DFT results

crystal & case & theory & remark & harmonic frequency [1/cm] & harmonic freq. (deuterated, H → D) [1/cm] \\
\hline
α-cristobalite SiO2(101) with 4.9 single silanols per nm² & band of the Si-O stretch of OH bonded to Hf and Si (one mode per cell) at the reacting site before the step O-HfCl3* + N2H4 → O-HfCl2(NHNH2)* + HCl (earlier: HfCl4 binds at O-H and loses Cl as HCl), 1.6 nm² cell & r2SCAN+rVV10 & such values missed their lab check in r2SCAN+rVV10; less sure, as it couples to atoms that were held & 829 & 809 \\